Computed values

With DFT-r2SCAN, we obtain for tetragonal Ba1 Rh2 Sb2 in I4/mmm, No. 139 a formation energy ΔE_cp relative to the most competing phases of 48 meV per atom and a total density of states (TDOS) at E_F of 0.75 per eV per atom.
Calculations on rhombohedral Al10 Be1 O16 in R3m, No. 160 with DFT-r2SCAN yield a formation energy ΔE_cp relative to the most competing phases of 35 meV per atom.
Calculations on monoclinic Bi1 Na2 Nb1 O6 in P21/c, No. 14 with DFT-HSE06 yield a formation energy ΔE_cp relative to the most competing phases of 47 meV per atom.
Calculations on monoclinic N3 Ti3 Zr1 in Cm, No. 8 with DFT-r2SCAN yield a formation energy ΔE_cp relative to the most competing phases of 33 meV per atom and a total density of states (TDOS) at E_F of 0.46 per eV per atom.
Calculations on monoclinic Se1 Si3 Te5 in P21/c, No. 14 with DFT-r2SCAN yield a formation energy ΔE_cp relative to the most competing phases of 12 meV per atom.
With r²SCAN+U, we obtain for monoclinic Bi2 Fe1 Ga1 O6 in Pc, No. 7 a formation energy ΔE_cp relative to the most competing phases of 30 meV per atom.
Calculations on rhombohedral Cd1 Ga2 N4 Si1 in R-3, No. 148 with DFT-r2SCAN yield a formation energy ΔE_cp relative to the most competing phases of 304 meV per atom.
Calculations on trigonal Bi2 Mg1 Na1 Te6 Y6 in P3m1, No. 156 with r²SCAN+rVV10 (remark: with spin-orbit coupling) yield a formation energy ΔE_cp relative to the most competing phases of 31 meV per atom.
Calculations on hexagonal B5 Be1 Ti3 in P-62m, No. 189 with DFT-r2SCAN yield a formation energy ΔE_cp relative to the most competing phases of 18 meV per atom and a total density of states (TDOS) at E_F of 0.20 per eV per atom.
With DFT-r2SCAN, we obtain for triclinic Sb10 Si1 Zn11 in P1, No. 1 a formation energy ΔE_cp relative to the most competing phases of 43 meV per atom.
With r²SCAN+U, we obtain for monoclinic Ag4 Cr3 Fe2 Li3 O16 in Cm, No. 8 a formation energy ΔE_cp relative to the most competing phases of 81 meV per atom.
Calculations on MgSi2B2 in P-3m1 with r²SCAN+rVV10 yield a formation energy ΔE_cp relative to the most competing phases of 93 meV per atom and a total density of states (TDOS) at E_F of 0.04 per eV per atom.
Calculations on GeSiB38As38 in P3 with DFT-HSE06 yield a formation energy ΔE_cp relative to the most competing phases of 38 meV per atom.
Calculations on monoclinic O12 Pb4 Ti1 Zr3 in P21, No. 4 with DFT-HSE06 (remark: with spin-orbit coupling) yield a formation energy ΔE_cp relative to the most competing phases of 58 meV per atom.
With DFT-HSE06, we obtain for rhombohedral Bi1 S6 Ta3 in R-3c, No. 167 (remark: with spin-orbit coupling) a formation energy ΔE_cp relative to the most competing phases of 35 meV per atom.
With r²SCAN+U, we obtain for orthorhombic Bi1 Ge1 Mn1 O5 in Pbam, No. 55 (remark: with spin-orbit coupling) a formation energy ΔE_cp relative to the most competing phases of 31 meV per atom.
Calculations on orthorhombic Cs2 Ge1 Pb1 in Ibca, No. 73 with DFT-r2SCAN (remark: with spin-orbit coupling) yield a formation energy ΔE_cp relative to the most competing phases of 45 meV per atom.